First-principles data

intermetallic La3AuZn2, (110)-oriented slab, about 8 Å thick, with Cu for the outermost Au by DFT (PBEsol) → average nearest-neighbor distance 3.081 angstrom, geometric thickness (center to center of the outermost atoms) 5.142 angstrom, nearest-neighbor distance between a substituted site and the rest of the film 2.933 angstrom